Simulation summary

PBEsol+D3(BJ) run on monoclinic ordered Cd0.75Zn0.25Se in Cm, (010) surface plane, 8.4 Å thick film finished: computed minimum direct band gap = 1.855 eV
DFT-LDA run on monoclinic Co3Al8 in C2/m finished: density of states N(E) averaged over approximately EF ± 0.4 eV = 0.420 states/eV per atom
DFT (PBEsol) run on Li6ZnCl8 in Fm-3m, neutral Cl interstitial, 30-atom cell finished: net μ_spin per cell = 1 μB, largest local magnetic moment (spin contribution) = 0.256 μB
DFT (PBE) run on MoW3S8, sheet finished: ionisation energy = 5.76 eV
DFT (PBE) run on monoclinic ordered Ta0.5Nb0.5Al3 in C2/m, substitutional Zn impurity at the Al site (next to 8 Al, 2 Nb and 2 Ta), site fraction 1/18 finished: density of states N(E) averaged over approximately EF ± 0.4 eV = 0.203 states/eV per atom
DFT (PBE) run on hexagonal ordered W0.25Mo0.75Te2 in P-6m2, neutral vacant Te site (site 4 of 4), 36-atom cell, μi = μi(pure element) (remark: doubtful: it includes the strain energy of another functional's geometry) finished: E_form = 1.98 eV
DFT (PBEsol) run on monoclinic RuCoGeSi in P2_1, (100) surface plane, 4.6 Å thick film finished: density of states N(E) averaged over approximately EF ± 0.2 eV = 0.757 states/eV per atom, DOS spin polarization near EF = -29.00 %, largest local magnetic moment (spin contribution) = 0.440 μB
DFT (PBEsol) run on orthorhombic Ti2NbMoAl12 in Pmmm, substitutional Ge impurity at the Al site (site 5 of 6), site fraction 1/24 finished: unit-cell parameter a = 3.799 angstrom, b = 7.587 angstrom, lattice parameter c = 8.524 angstrom, average bond length at the dopant site (12 nearest neighbors) = 2.794 angstrom, lattice volume change on a per-atom basis = -0.171 %
HSE03 run on monoclinic MgSn5O6 in Cm finished: computed minimum direct band gap = 1.722 eV
DFT-LDA run on monoclinic ordered In0.5Ga0.5Se0.5Te0.5 in Cm, 2D slab, 2 layers thick (remark: doubtful) finished: E_vac − E_CBM = 4.40 eV
r2SCAN meta-GGA run on rock-salt MgSe, (001) surface plane, 5.4 Å thick film finished: E_vac − E_CBM = 2.75 eV
SCAN run on Cs2PdBr4 in P4/mmm, Se substituting for Br, 1 in 16 finished: net μ_spin per cell = 1 μB, largest local magnetic moment (spin contribution) = 0.494 μB
DFT (PBE) run on tetragonal TiNbO4 in I-4m2 finished: unit-cell parameter a = 3.925 angstrom, lattice parameter c = 9.791 angstrom
DFT (PBE) run on ferroelectric orthorhombic HfO2, (010) surface plane, 15.2 Å thick film finished: E_vac − E_CBM = 3.48 eV [expt.: HfO2 (phase not stated): electron affinity 2.7 eV]
PBE+D3(BJ) run on Ga2TeSe in P3m1, sheet, 1 layer finished: electron effective mass m* = 0.16 m_e
DFT (PBE) run on rhombohedral PdFe in R-3m, (11-20) surface plane, 6.8 Å thick film finished: E_vac − EF = 4.40 eV
DFT (PBEsol) run on wurtzite AlAs in P63mc, neutral As vacancy, 36-atom cell (remark: doubtful) finished: net μ_spin per cell = 0.250 μB, largest local magnetic moment (spin contribution) = 0.016 μB
DFT (PBE) run on CsCrAsPTe7 in P1 finished: cell volume per atom = 41.1 A^3/atom
HSE06@PBE run on PbFCl-type BaFI, (100) surface plane, 11.5 Å thick film finished: E_vac − E_CBM = 1.25 eV
r2SCAN meta-GGA run on hexagonal TaPbSe2 in P-6m2, substitutional W impurity at the Ta site, x_W = 25% finished: density of states N(E) averaged over approximately EF ± 0.4 eV = 0.225 states/eV per atom
DFT-LDA run on TiMoSi2 in Imm2, (100) surface, 9.2 Å film (remark: doubtful: it includes the strain energy of another functional's geometry) finished: surface energy per unit area = 2.36 J/m^2
DFT (PBE) run on tetragonal NbP in I4_1md, substitutional Hf impurity at the Nb site, site fraction 1/18 (remark: doubtful: it includes the strain energy of another functional's geometry) finished: substitutional energy = -0.34 eV
r2SCAN meta-GGA run on trigonal ScInGa2Se6 in P-3m1 finished: density of states N(E) averaged over approximately EF ± 0.4 eV = 0.311 states/eV per atom
DFT (PBE) run on monoclinic ordered ZrSn0.5Ge0.5SiN4 in Pm (remark: doubtful: the cell and its end members may not have kept one structure) finished: alloy formation enthalpy from the Pm parent compounds Sn3GeSi2N8 and Zr3GeSi2N8 = -2.251 meV atom⁻¹